HISS run on In3 Ni2 (space group P-3m1), (11-20) slab, 4.4 Å thick film (remark: doubtful: it includes the strain energy of another functional's geometry) finished: E_surf = 1.15 J/m^2
vdW-DF3-opt1 run on ordered InSe0.5S0.5 (space group Pmn21), (110) slab, 7.6 Å thick film (remark: doubtful: it includes the strain energy of another functional's geometry) finished: E_surf = 0.60 J/m^2
HSE06 run on Mo2 Ti1 (space group I4/mmm), (110) slab, 8.8 Å thick film (remark: doubtful: it includes the strain energy of another functional's geometry) finished: E_surf = 2.66 J/m^2
r²SCAN run on ordered InCl0.6I0.4 (space group C2/m), (100) slab, 6.3 Å thick film finished: E_surf = 0.06 J/m^2
r²SCAN run on Fe1 Rh1 Ta4 (space group P4/mcc), (101) slab, 7.8 Å thick film finished: E_surf = 2.76 J/m^2
PBEsol run on Ge2 Ni1 Pd2 V1 (space group P-4m2), (001) slab, 19.9 Å thick film finished: E_surf = 0.98 J/m^2
HSE06 run on Au2 Ca2 Cu1 (space group Immm), (100) slab, 8.4 Å thick film (remark: doubtful: it includes the strain energy of another functional's geometry) finished: E_surf = 0.83 J/m^2
HSE06 run on Co1 Ir1 Ni2 Sc4 (space group R-3m), (11-20) slab, 11.1 Å thick film (remark: doubtful: it includes the strain energy of another functional's geometry) finished: E_surf = 1.60 J/m^2
r²SCAN+SOC run on Pd1 Sc1 Si1 (space group P-6m2), (11-20) slab, 8.4 Å thick film finished: E_surf = 1.76 J/m^2
PBEsol run on Ge1 Ir1 Pd1 (space group P4/nmm), (100) slab, 7.7 Å thick film finished: E_surf = 1.61 J/m^2
HISS+SOC run on Ge5 S2 Se2 Te1 (space group Cm), (010) slab, 7.8 Å thick film (remark: doubtful: it includes the strain energy of another functional's geometry) finished: E_surf = 0.06 J/m^2
HSE06 run on In1 Pd4 Y5 (space group P4/mmm), (110) slab, 7.4 Å thick film (remark: doubtful: it includes the strain energy of another functional's geometry) finished: E_surf = 1.07 J/m^2